DFT results

diamond cubic Si (space group Fd-3m), Be on Si's site, charge -2
functional: r2SCAN
diagonal element of the isotropic on-site force-constant matrix of Be: 9.6 eV/Å²

3C-SiC (space group F-43m), Be on Si's site, charge -1, 1 unpaired electron
functional: r2SCAN
smallest eigenvalue of the on-site force-constant matrix of Be: 6.2 eV/Å²
on-site force constant of Be along the intermediate principal axis: 12.3 eV/Å²
on-site force constant of Be along the stiffest direction: 12.3 eV/Å²

ZnInGaO₄ (indium gallium zinc oxide) (space group R3m), Be on the In site, ordered model, charge -1, Be relaxed off the site
functional: HSE06
remark: its small supercell probably lowers the symmetry
smallest eigenvalue of the on-site force-constant matrix of Be: 6.6 eV/Å²
on-site force constant of Be along the intermediate principal axis: 14.8 eV/Å²
on-site force constant of Be along the stiffest direction: 14.8 eV/Å²